- a-SiO2 slab with 4.1 surface OH per nm², reaction O-H* + SiH2(NEt2)2 → O-SiH2(NEt2)* + HNEt2 (SiH2(NEt2)2 = bis(diethylamino)silane), 1.45 nm² supercell, gas pressure 10 Pa: transition-state theory on optB88-vdW//r2SCAN+rVV10 (remark: not checked against measurements; one patch of a glass that a learned potential made; the reference surface relaxed to a lower form; the slab has a lower form) base-10 logarithm of the product desorption rate constant in s⁻¹ at 250 °C 11.2